Computed values

a-Zr₀.₅₅Ta₀.₂₅Si₀.₂
functional: r²SCAN
remark: a learned potential made the glass; this method failed its lab check
κe + κL at 600 K: 8.94 W m-1 K-1

a-Ni–Ti (50 at.% Ni and 50 at.% Ti)
functional: r²SCAN
remark: a learned potential made the glass; this method failed its lab check
κe + κL at 100 K: 1.74 W m-1 K-1
κe + κL at 150 K: 2.45 W m-1 K-1
κe + κL at 200 K: 3.10 W m-1 K-1
κe + κL at 250 K: 3.72 W m-1 K-1
κe + κL at 400 K: 5.55 W m-1 K-1
κe + κL at 500 K: 6.80 W m-1 K-1

a-Ni₀.₅₉Ti₀.₂₅Nb₀.₀₉Zr₀.₀₇
functional: r²SCAN
remark: a learned potential made the glass; this method failed its lab check
κe + κL at 600 K: 8.94 W m-1 K-1

amorphous Ca68Ti20La12
functional: r²SCAN
remark: a learned potential made the glass; the alloy has partly unmixed; some cells are partly ordered; this method failed its lab check
κe + κL at 600 K: 10.5 W m-1 K-1

amorphous Zr63Ta37
functional: r²SCAN
remark: a learned potential made the glass; some cells are partly ordered; this method failed its lab check
κe + κL at 600 K: 11.7 W m-1 K-1

a-Ni₀.₄₄Au₀.₃₁B₀.₁₈P₀.₀₇
functional: r²SCAN
remark: a learned potential made the glass; this method failed its lab check
κe + κL at 600 K: 11.3 W m-1 K-1

a-Ni₀.₆₆Si₀.₃₄
functional: r²SCAN
remark: a learned potential made the glass; this method failed its lab check
κe + κL at 600 K: 10.8 W m-1 K-1

a-Ca₀.₆₈Ti₀.₂Mg₀.₁₂
functional: r²SCAN
remark: a learned potential made the glass; the alloy has partly unmixed; this method failed its lab check
κe + κL at 600 K: 14.3 W m-1 K-1